Computed values

Calculations on a sheet of ZrSSe [P3m1] (1 layer) with PBE+D3(BJ) yield an average electron effective mass of 0.41 m0.